amorphous HfF4, ligand transfer F* + Si(CH3)4 → CH3* + SiF(CH3)3, which hands CH3 to a top Hf atom (originally bonded to 6 F), A = 1.39 nm² per surface cell | transition-state theory on ωB97M-V//r2SCAN+rVV10 (remark: r2SCAN+rVV10 missed its lab check on barriers; one site of one small amorphous model; the barrier may be largely the molecule's release from another site) | log10 of the surface reaction rate constant in s⁻¹ at 150 °C, from the adsorbed state -4.5 | log10 of the surface reaction rate constant in s⁻¹ at 250 °C, from the adsorbed state -1.5 | log10 of the surface reaction rate constant in s⁻¹ at 350 °C, from the adsorbed state 0.6